Calculated properties

PBEsol gives Fe substituting for Al in wurtzite AlN in P63mc (under -0.5% of biaxial strain in the (0001) plane, 1 in 18) (remark: doubtful) a net spin moment of the cell of 5.001 μB.

PBE predicts that Cd substituting for Al in zinc-blende AlP in F-43m (1 in 27) (remark: doubtful) has a net spin moment of the cell of 0.243 μB and a largest spin moment on one atom of 0.018 μB.